First-principles data

According to r²SCAN+U, TlCu2ZrF8 (C2/m, #12) has an on-site magnetic moment m_Cu of 0.41 μ_B.
At the r2SCAN level, Ba6AgAs (P-31c) shows an on-site magnetic moment m_Ag of -0.09 μ_B.